## Ag2CdSiS2Se2 in Fmm2
HSE06 results
a-axis lattice constant: 7.959 Å
length of lattice vector b: 8.170 Å
lattice parameter c: 11.89 Å
mass per unit volume: 4.966 g/cc
average nearest-neighbor distance: 2.339 Å
shortest interatomic distance d_min: 2.143 Å